At the r2SCAN ΔSCF level, the Mg_Si–S_O complex in α-quartz SiO₂ (space group #154) (charge 0, atom: Mg with 4 O at 1.85 to 2.20 Å, part of the defect) (remark: such values missed their lab check, which had only other elements; the frozen core may make Mg's shifts 10 to 20% too large) shows a ΔE_B(Mg 2p) relative to Mg_Si (q = -2) of 4.03 eV, an initial-state contribution to the Mg 2p core-level shift relative to substitutional Mg on the Si site in charge state -2 of 4.02 eV and a core-hole screening contribution to the Mg 2p binding-energy shift with respect to substitutional Mg_Si with charge -2 of 0.01 eV.
According to r2SCAN ΔSCF, a Zr_Mg center in MgO (charge +2, atom: Mg with 6 O at 2.04 to 2.17 Å, 3.1 Å from the defect) (remark: such values missed their lab check, which had only other elements; the frozen core may make Mg's shifts 10 to 20% too large) has a Mg 2p core-level binding energy shift from the defect-free crystal of 0.90 eV, a Mg 2p BE shift due to initial-state effects, relative to the perfect lattice of 0.93 eV and a screening contribution to the Mg 2p binding-energy shift with respect to the pristine crystal of -0.03 eV.
According to PBEsol ΔSCF on r2SCAN geometries, a Mg_Zr center in monoclinic ZrO₂ (charge 0, atom: Mg with 7 O at 2.04 to 2.36 Å, part of the defect) (remark: such values missed their lab check, which had only other elements; the frozen core may make Mg's shifts 10 to 20% too large) has a ΔE_B(Mg 2p) relative to Mg_Zr (q = -2) of 0.43 eV.
According to PBEsol ΔSCF on r2SCAN geometries, the Mg_Ga–v_N complex in GaN (charge +2, atom: Mg with 3 N at 1.96 to 1.97 Å, part of the defect) (remark: such values missed their lab check, which had only other elements; the frozen core may make Mg's shifts 10 to 20% too large) has a ΔE_B(Mg 2p) relative to Mg_Ga (q = -1) of 1.97 eV.
According to PBEsol ΔSCF on r2SCAN geometries, the C_Si–Mg_Si complex in β-Si₃N₄ (charge 0, atom: Mg with 4 N at 1.93 to 2.07 Å, part of the defect) (remark: such values missed their lab check, which had only other elements; the frozen core may make Mg's shifts 10 to 20% too large) has a ΔE_B(Mg 2p) relative to Mg_Si (q = -2) of 1.85 eV.
According to PBEsol ΔSCF on r2SCAN geometries, the Mg_Al–v_N complex in AlN (charge 0, atom: Mg with 3 N at 2.01 to 2.03 Å, part of the defect) (remark: such values missed their lab check, which had only other elements; the frozen core may make Mg's shifts 10 to 20% too large) has a ΔE_B(Mg 2p) relative to Mg_Al (q = -1) of 0.97 eV.
According to r2SCAN ΔSCF, the Mg_Zn–Hᵢ complex in InGaZnO₄ (space group #10) (Ga and Zn ordered in rows, charge +1, atom: Mg with 5 O at 1.94 to 2.16 Å, part of the defect) (remark: such values missed their lab check, which had only other elements; the frozen core may make Mg's shifts 10 to 20% too large) has a ΔE_B(Mg 2p) relative to Mg_Zn (q = 0) of 0.65 eV, an initial-state contribution to the Mg 2p core-level shift relative to substitutional Mg on the Zn site in charge state 0 of 0.64 eV and a core-hole screening contribution to the Mg 2p binding-energy shift with respect to substitutional Mg_Zn with charge 0 of 0.01 eV.
According to HSE06 ΔSCF on r2SCAN geometries, the Li_Zn–Mg_Zn complex in ZnO (charge -1, atom: Mg with 4 O at 1.92 to 1.98 Å, part of the defect) (remark: such values missed their lab check, which had only other elements; the frozen core may make Mg's shifts 10 to 20% too large) has a ΔE_B(Mg 2p) relative to Mg_Zn (q = 0) of -0.54 eV.
According to r2SCAN ΔSCF, C on O's site next to Mg on Hf's site in monoclinic HfO2 (space group P21/c) (charge +2, on the O site with 3 Hf at 2.04 to 2.14 Å, atom: Mg with 6 O at 1.96 to 2.44 Å and 1 C at 2.34 Å, part of the defect) (remark: such values missed their lab check, which had only other elements; the frozen core may make Mg's shifts 10 to 20% too large) has a ΔE_B(Mg 2p) relative to Mg_Hf (q = -2) of 1.15 eV, an initial-state contribution to the Mg 2p core-level shift relative to substitutional Mg on the Hf site in charge state -2 of 1.26 eV and a core-hole screening contribution to the Mg 2p binding-energy shift with respect to substitutional Mg_Hf with charge -2 of -0.11 eV.
According to HSE06 ΔSCF on r2SCAN geometries, the F_O–Mg_In complex in cubic In₂O₃ (charge 0, on the In site with 6 O at 2.18 Å, atom: Mg with 5 O at 2.06 to 2.14 Å and 1 F at 2.17 Å, part of the defect) (remark: such values missed their lab check, which had only other elements; the frozen core may make Mg's shifts 10 to 20% too large) has a ΔE_B(Mg 2p) relative to Mg_In (q = -1) of 0.54 eV.